Simulation summary

Task: estimate the hybrid DFT (HSE06) result for C on O's site next to Si on Hf's site in monoclinic HfO2 [P21/c] (on the O site with 3 Hf neighbours at a mean 2.08 Å, net spin 1 μB at charge +3 and 0 μB at charge +2) (remark: it has rearranged away from the named sites; such values missed their lab check).
Answer: structural relaxation energy of the q = +3 state from the atomic positions of the q = +2 state 1.47 eV, electron–phonon coupling strength (Huang–Rhys factor) in charge state +3, from the geometry of charge state +2 36, ħΩ (charge +3, +3/+2 configuration coordinate) 36 meV, structural relaxation energy of the q = +2 state from the atomic positions of the q = +3 state 1.39 eV, electron–phonon coupling strength (Huang–Rhys factor) in charge state +2, from the geometry of charge state +3 33 and ħΩ (charge +2, +3/+2 configuration coordinate) 38 meV

Q: What does hybrid DFT (HSE06) give for the Ge–vacancy complex (Ge_{Si}–V_{O}) in alpha-quartz SiO2 (net spin 1 μB at charge +1 and 0 μB at charge 0, in a metastable form at charge +1) (remark: one charge is never the lowest (negative U); such values missed their lab check)?
A: The structural relaxation energy of the q = +1 state from the atomic positions of the q = 0 state is 1.34 eV, the electron–phonon coupling strength (Huang–Rhys factor) in charge state +1, from the geometry of charge state 0 is 44, the ħΩ (charge +1, +1/0 configuration coordinate) is 24 meV, the structural relaxation energy of the q = 0 state from the atomic positions of the q = +1 state is 2.30 eV, the electron–phonon coupling strength (Huang–Rhys factor) in charge state 0, from the geometry of charge state +1 is 47 and the ħΩ (charge 0, +1/0 configuration coordinate) is 44 meV.